[WC] Bi2FeTa6 in P-62m: density of states within about 0.2 eV of the Fermi level = 0.689 states/eV per atom